| formula | symmetry | case | observed | method | remark | result |
|---|---|---|---|---|---|---|
| trigonal ordered MoS1.25Se0.75 | P3m1 | neutral Se on the S site (site 1 of 5), 36-site supercell, all Δμ = 0 relative to the elemental phases | - | LDA | doubtful: it includes the strain energy of another functional's geometry | formation energy 0.6 eV |
| tetragonal ordered LaAs0.5Sb0.5 (110) surface | P4/mmm | t_film = 9.4 Å | - | GGA-PBEsol | - | surface energy 0.6 J/m2 |
| tetragonal ZnCs2F5 | P4/mmm | - | - | WC | doubtful: the average over energy may be far from the value at the Fermi level itself, and can even change the other way | density of states within about 0.4 eV of the Fermi level 0.598 states/eV per atom |
| monoclinic InAlO3 | C2/m | - | - | GGA-PBEsol | doubtful: the cell and its end members may not have kept one structure | energy of mixing from In2O3 and Al2O3 in the C2/m structure -1.875 meV/atom |
| monoclinic Al2ScYN4 | P2/m | - | - | r²SCAN | - | calculated widest gap near the Fermi level 1.038 eV; calculated gap between filled and empty levels 1.038 eV |
| rhombohedral Sc2PBi | R3m | neutral interstitial Bi, 28-atom supercell | - | r²SCAN | - | largest shift of a host atom 2.265 Å |
| hexagonal Sn3Y2La3 | P63/mcm | neutral vacant La site, 32-atom supercell | - | HISS | - | density of states within about 0.4 eV of the Fermi level 0.645 states/eV per atom |
| monoclinic Ir3Co5RhTi3 | P2/m | - | - | PET-OMat-S (machine-learned potential) | - | transverse speed of sound in a polycrystal 3.176 km/s; elastic Debye temperature 448.9 K |
| ThRh2B2C | I4/mmm | (100) surface, 7.7 Å film | - | MACE-MPA-0 (machine-learned potential) | - | surface energy 1.9 J/m2 |
| YbAuSb | - | (10-10) film, about 8 Å thick, with Ag for the outermost Au | - | GGA-PBEsol | - | mean distance to the nearest neighbour 2.857 Å; height between the outermost atoms 6.808 Å; distance from a replaced site to the nearest atom of the rest of the film 2.748 Å |
| FeCo4Ni | P3m1 | (11-20) surface, 6.1 Å film | - | r²SCAN | doubtful: the cells may differ in a second way, such as a distortion that only some of them made, so their differences needn't come from the stated change | surface energy 2.4 J/m2 |
| NiAs-type MgTe | P63/mmc | - | MgTe (phase not stated): band gap = 3.6 eV | LDA | - | calculated widest gap near the Fermi level 0.775 eV; calculated gap between filled and empty levels 0.775 eV |
| CaRh2GaSi | P4/nmm | - | - | r²SCAN | - | formation energy -0.9 eV/atom |
| orthorhombic Sc3Mg5 | Cmmm | substitutional Mn impurity at the Sc site (14-fold site), 1/12 substitution | - | GGA-PBEsol | doubtful | net spin moment of the cell 3.092 μB |
| Sb3Se4 | R-3m | neutral Sb vacancy (site 1 of 2), 49-atom cell | - | TM | - | density of states within about 0.4 eV of the Fermi level 0.306 states/eV per atom |
| Y2PdGa2 | C2/m | (010) surface, 6.4 Å film | - | GGA-PBEsol | - | density of states within about 0.2 eV of the Fermi level 0.945 states/eV per atom |